{"compound": "Au3TaTe4", "space_group": "No. 215", "method": "r2SCAN+rVV10", "mass density [g/cc]": 8.85, "energy above the convex hull of competing phases [meV/atom]": 4, "cohesive energy Ec [eV/atom]": 3.87}
{"compound": "InGa2N3", "space_group": "No. 33", "method": "r2SCAN+rVV10", "mass density [g/cc]": 6.54, "energy above the convex hull of competing phases [meV/atom]": 20, "cohesive energy Ec [eV/atom]": 4.36}
{"compound": "Mg2AlB4O", "space_group": "P-3m1", "method": "DFT (r2SCAN)", "mass density [g/cc]": 3.11, "energy above the convex hull of competing phases [meV/atom]": 17, "cohesive energy Ec [eV/atom]": 5.19, "electronic density of states at the Fermi level N(EF) [per eV per atom]": 0.07}
{"compound": "Cs3InSb2", "space_group": "No. 2", "method": "r2SCAN+rVV10", "mass density [g/cc]": 4.79, "energy above the convex hull of competing phases [meV/atom]": -6, "cohesive energy Ec [eV/atom]": 2.37}